Calculated properties

At the r²SCAN level, SrPbV2O8 (strontium lead vanadium oxide) (#147) shows a lowest zone-centre optic mode frequency (negative when imaginary) of -54.18 cm^-1, an average ε∞ of 3.848, a long-wavelength index of refraction (isotropic average) of 1.962 and an optical anisotropy Δn (ne − no) of -0.049. At the PET-OMAD-S (machine-learned potential) level, Ti3W5 (I-4m2) shows a lowest zone-centre optic mode frequency (negative when imaginary) of 118.9 cm^-1. At the PBEsol level, LiInSSe (I212121) (+1.5% uniaxial strain along [100]) shows a lowest zone-centre optic mode frequency (negative when imaginary) of 70.95 cm^-1, an average ε∞ of 5.619 and a long-wavelength index of refraction (isotropic average) of 2.370. According to PBEsol, CsCu3Se2 (cesium copper selenide) (#164) has a lowest zone-centre optic mode frequency (negative when imaginary) of 59.16 cm^-1, an average ε∞ of 5.741, a mean κ_lat (T = 300 K) of 1.069 W m⁻¹ K⁻¹, an in-plane (⊥ c) lattice thermal conductivity at 300 K of 1.165 W m⁻¹ K⁻¹, a lattice thermal conductivity parallel to c (300 K) of 0.877 W m⁻¹ K⁻¹ and an isotopically pure lattice thermal conductivity κ_pure at 300 K, averaged over x, y and z of 1.071 W m⁻¹ K⁻¹. At the PBEsol level, Ti4PtCu intermetallic (#123) (using the Ti4PtAg cell parameters) shows a lowest zone-centre optic mode frequency (negative when imaginary) of 78.18 cm^-1. According to r²SCAN, CdMg3S2Te2 (Pm) has a lowest zone-centre optic mode frequency (negative when imaginary) of 43.63 cm^-1, an average ε∞ of 4.901 and a long-wavelength index of refraction (isotropic average) of 2.214. According to MACE-MPA-0+D3(BJ) (machine-learned potential), YHOSe (P21/m) (-4.5% biaxial strain in the (001) plane, other dimensions held) has a lowest zone-centre optic mode frequency (negative when imaginary) of 86.92 cm^-1. According to PBEsol, ZrPt intermetallic (#51) (using the TiPt cell parameters) has a lowest zone-centre optic mode frequency (negative when imaginary) of 74.33 cm^-1. At the rVV10 level, PbCdS2 (lead cadmium sulfide) (#156) shows a lowest zone-centre optic mode frequency (negative when imaginary) of 17.62 cm^-1. At the PBEsol level, VW intermetallic (#227) shows a lowest zone-centre optic mode frequency (negative when imaginary) of 192.4 cm^-1. At the LDA level, LiZnPtSn intermetallic (#216) shows a lowest zone-centre optic mode frequency (negative when imaginary) of 123.2 cm^-1. According to r²SCAN, Ga3AlN3Sb (#8) ((001) biaxial strain, ε = +1.2%) has a lowest zone-centre optic mode frequency (negative when imaginary) of 114.0 cm^-1. According to PET-MAD-S 1.6+D3(BJ) (machine-learned potential), CuAu-type CuInS2 ((001) biaxial strain, ε = -1%) has a lowest zone-centre optic mode frequency (negative when imaginary) of 60.04 cm^-1. At the HSE06 level, VPt (P4/mmm) (+4.5% biaxial strain in the (100) plane, other dimensions held) shows a lowest zone-centre optic mode frequency (negative when imaginary) of 128.6 cm^-1. According to PET-OMAD-S (machine-learned potential), stannite Cu2HgGeS4 (I-42m) (+1% biaxial strain in the (110) plane) has a lowest zone-centre optic mode frequency (negative when imaginary) of 43.57 cm^-1. At the WC level, Mg2AgZn2Hg intermetallic (#12) shows a lowest zone-centre optic mode frequency (negative when imaginary) of -25.55 cm^-1. At the PBEsol level, TaSi3C4 (#156) shows a lowest zone-centre optic mode frequency (negative when imaginary) of 83.02 cm^-1. According to r²SCAN, La2Rh3Ge (lanthanum rhodium germanide) (#166) ((0001) plane strained biaxially by -4.5%, remaining dimensions unchanged) has a lowest zone-centre optic mode frequency (negative when imaginary) of 78.53 cm^-1. At the PET-OMat-S (machine-learned potential) level, ZrRuSi2 (zirconium ruthenium silicide) (#166) (using the ZrCoSi2 cell parameters) shows a lowest zone-centre optic mode frequency (negative when imaginary) of 189.0 cm^-1. At the r²SCAN level, Nb3V2Cr intermetallic (#65) ((001) biaxial strain, ε = +3.6%) shows a lowest zone-centre optic mode frequency (negative when imaginary) of 117.7 cm^-1. At the HSE06 level, Ta4Mo3 intermetallic (#191) (using the Ta4Cr3 cell parameters) shows a lowest zone-centre optic mode frequency (negative when imaginary) of 90.25 cm^-1. At the HSE06 level, Ta3PtN (Pm-3m) (on the lattice of V3PtN) shows a lowest zone-centre optic mode frequency (negative when imaginary) of 159.9 cm^-1. According to PBEsol, TaTiN2 (tantalum titanium nitride) (#150) has a lowest zone-centre optic mode frequency (negative when imaginary) of 149.5 cm^-1, a phonon-limited basal-plane resistivity at 300 K of 39.27 μΩ·cm, a c-axis ρe-ph at 300 K of 38.05 μΩ·cm, an electron-phonon mass enhancement parameter λ of 0.363 and a conduction-electron mean free path at 300 K of 6.222 nm. At the PBEsol level, Gd4Pd3PtBi4 intermetallic (#215) shows a lowest zone-centre optic mode frequency (negative when imaginary) of 74.42 cm^-1.